First-principles data

| crystal | space group | system | method | calculated band gap [eV] |
|---|---|---|---|---|
| Li8 O6 V1 | R-3 | at 9 GPa | DFT (PBEsol) | 0.0 |